First-principles data

r2SCAN predicts that Ga2AlB3 [#164] has a V/N of 11.3 A^3/atom.
r2SCAN gives NiMnTi2N4 [#123] a V/N of 9.3 A^3/atom.
r2SCAN predicts that Mg3Ru2In5 [#12] (non-spin-polarized) has a V/N of 23.9 A^3/atom.
HSE06 gives BeNiO2 [#10] a V/N of 8.4 A^3/atom.
r²SCAN+U gives W3O8 [#12] a V/N of 15.9 A^3/atom.
r²SCAN+rVV10 gives La2SnO4 [#139] a V/N of 16.1 A^3/atom.
r2SCAN gives Nb3C3Sb [#8] a V/N of 13.8 A^3/atom.
r²SCAN+rVV10 gives Sn8SeS7 [#146] a V/N of 26.3 A^3/atom.